Computed values

oxygen-vacancy–sulfur complex near the interface of an amorphous Al<sub>2</sub>O<sub>3</sub> film on amorphous SiO<sub>2</sub>, 0.6 Å into the a-Al<sub>2</sub>O<sub>3</sub> from interface 1 by HISS (remark: one site in one model; the glass itself may hold the carrier; includes a wider rearrangement of the stack; its depth differs with its charge; the same calculation in HSE06 missed its lab check) → (+3/+2) charge transition level above the VBM of amorphous Al<sub>2</sub>O<sub>3</sub> 0.89 eV